Within LDA, CKNO [R3m, no. 160] is found to have a reciprocal of the direction-averaged inverse hole effective mass of 2.213 m0.

Within PBEsol, zirconia [Pca21, no. 29] (-1% biaxial strain in the (001) plane) is found to have a reciprocal of the direction-averaged inverse hole effective mass of 2.012 m0, an energy difference ΔE with respect to the unstrained lattice of 3.436 meV per atom and an avg. in-plane stress (+ = tension) of -4.620 GPa.

Within rev-vdW-DF2, SnGe3SSe3 [Pm] (at 1 GPa) is found to have a reciprocal of the direction-averaged inverse hole effective mass of 0.290 m0.

Within PBE+D3(BJ), the tin magnesium oxide Sn5MgO6 [P4mm, no. 99] is found to have a reciprocal of the direction-averaged inverse hole effective mass of 1.401 m0.

Within GFN1-xTB (tight binding), the silver copper bromide AgCuBr2 [P3m1, no. 156] (+1% biaxial strain in the (0001) plane) (remark: doubtful) is found to have a reciprocal of the direction-averaged inverse hole effective mass of 2.987 m0.

the manganese aluminum telluride MnAl2Te4 [I-42m, no. 121] (+3.6% shear strain between [001] and [100]) was studied in PBEsol, where its reciprocal of the direction-averaged inverse hole effective mass equals 0.707 m0 and its largest local spin magnetic moment μ_spin equals 4.120 μB.

Within LDA, Ge3Se3SnTe [Pm, no. 6] (+2.4% biaxial strain in the (001) plane) is found to have a reciprocal of the direction-averaged inverse hole effective mass of 0.368 m0, an energy difference ΔE with respect to the unstrained lattice of 7.351 meV per atom and an avg. in-plane stress (+ = tension) of 1.926 GPa.

SnSi3C4 [P-43m] was studied in LDA, where its reciprocal of the direction-averaged inverse hole effective mass equals 0.582 m0, its arithmetic mean of the Voigt and Reuss shear moduli equals 164.6 GPa, its Young's modulus E in the Hill approximation equals 389.6 GPa, its elastic constant C11 equals 356.7 GPa and its elastic constant C12 equals 129.3 GPa.

zinc blende Si0.5Ge0.5 (-0.75% biaxial strain in the (001) plane) was studied in PBEsol, where its reciprocal of the direction-averaged inverse hole effective mass equals 0.145 m0, its energy difference ΔE with respect to the unstrained lattice equals 1.146 meV per atom and its avg. in-plane stress (+ = tension) equals -1.148 GPa.

monoclinic tungsten trioxide [P21/c, no. 14] (+3% biaxial strain in the (001) plane) was studied in PBE (remark: doubtful), where its reciprocal of the direction-averaged inverse hole effective mass equals 1.637 m0.

Within r²SCAN, the lead strontium hafnium oxide PbSrHf2O6 [P4/mmm, no. 123] (remark: doubtful) is found to have a reciprocal of the direction-averaged inverse hole effective mass of 1.494 m0.

Within LDA, InGa3N4 [Cm] (+1% biaxial strain in the (100) plane) is found to have a reciprocal of the direction-averaged inverse hole effective mass of 0.304 m0.

Within PBE+D3(BJ), ordered Sn0.2Si0.8C [I-4, no. 82] is found to have a reciprocal of the direction-averaged inverse hole effective mass of 0.494 m0.

the barium calcium titanium oxide BaCaTi2O6 [P4/mmm, no. 123] (on the lattice of BaSrTi2O6) was studied in TASK (remark: doubtful), where its reciprocal of the direction-averaged inverse hole effective mass equals 1.076 m0.

the indium gallium scandium nitride In4GaScN6 [Cm, no. 8] (on the lattice of In4GaAlN6) was studied in optB88-vdW, where its reciprocal of the direction-averaged inverse hole effective mass equals 0.438 m0.

Within r²SCAN, HfSnS3O [Cm] is found to have a reciprocal of the direction-averaged inverse hole effective mass of 1.013 m0.

Within AM05, rubidium hydride [Fm-3m, no. 225] (on the lattice of KH) is found to have a reciprocal of the direction-averaged inverse hole effective mass of 0.664 m0.

ordered In0.625Ga0.375S [P3m1, no. 156] was studied in LDA, where its reciprocal of the direction-averaged inverse hole effective mass equals 0.274 m0.

Within LDA, the magnesium mercury zinc telluride MgHgZnTe3 [Imm2, no. 44] (+2% uniaxial strain along [010], other dimensions held) is found to have a reciprocal of the direction-averaged inverse hole effective mass of 0.141 m0.

Within LDA, MgZnTe2 [P3m1] (-1.2% biaxial strain in the (0001) plane) is found to have a reciprocal of the direction-averaged inverse hole effective mass of 0.303 m0, an energy difference ΔE with respect to the unstrained lattice of 2.234 meV per atom and an avg. in-plane stress (+ = tension) of -1.008 GPa.

AlNi2O6Sb [R3, no. 146] was studied in PBE (remark: doubtful), where its reciprocal of the direction-averaged inverse hole effective mass equals 5.804 m0.

InAlSeTe [P3m1] (+1.6% biaxial strain in the (0001) plane) was studied in rev-vdW-DF2, where its reciprocal of the direction-averaged inverse hole effective mass equals 0.236 m0, its energy difference ΔE with respect to the unstrained lattice equals 3.505 meV per atom and its avg. in-plane stress (+ = tension) equals 1.138 GPa.

the barium strontium zirconium oxide BaSrZr2O6 [R3m, no. 160] was studied in PBEsol (remark: doubtful), where its reciprocal of the direction-averaged inverse hole effective mass equals 1.288 m0.

ordered Mo0.5W0.5S2 [P-6m2, no. 187] (+1.6% biaxial strain in the (0001) plane) was studied in GFN1-xTB (tight binding) (remark: doubtful: it relaxed to a cell whose proportions differ from the given one's by over 8%), where its reciprocal of the direction-averaged inverse hole effective mass equals 0.672 m0, its energy difference ΔE with respect to the unstrained lattice equals 5.789 meV per atom and its avg. in-plane stress (+ = tension) equals 3.248 GPa.

Within LDA, titanium dioxide [P3221, no. 154] (+0.75% biaxial strain in the (0001) plane) is found to have a reciprocal of the direction-averaged inverse hole effective mass of 1.978 m0. Experimentally, unstrained TiO2 (anatase, I41/amd) has a hole mass of 0.8 m_e (298 K).

Within AM05, double perovskite O6Pb2SbSc (remark: doubtful) is found to have a reciprocal of the direction-averaged inverse hole effective mass of 0.828 m0.

Within PBE, Cd4SSe2Te [Pmm2, no. 25] (+1.5% uniaxial strain along [100]) (remark: doubtful) is found to have a reciprocal of the direction-averaged inverse hole effective mass of 0.152 m0.

Ge2O8SiSn [C2/m, no. 12] (+0.5% biaxial strain in the (001) plane) was studied in PBEsol+D3, where its reciprocal of the direction-averaged inverse hole effective mass equals 1.365 m0.

TiSi5N8 [I-4] (at 9 GPa) was studied in GFN1-xTB (tight binding) (remark: doubtful), where its reciprocal of the direction-averaged inverse hole effective mass equals 2.677 m0.

Within SCAN, O6PbSrTiZr [Pmm2, no. 25] (-3% uniaxial strain along [001]) is found to have a reciprocal of the direction-averaged inverse hole effective mass of 0.592 m0.

Within GFN1-xTB (tight binding), AlB5N6 [P-62m, no. 189] (at 1 GPa) is found to have a reciprocal of the direction-averaged inverse hole effective mass of 1.385 m0.

Within PBE, ordered In0.5Al0.5P [F-43m, no. 216] is found to have a reciprocal of the direction-averaged inverse hole effective mass of 0.275 m0.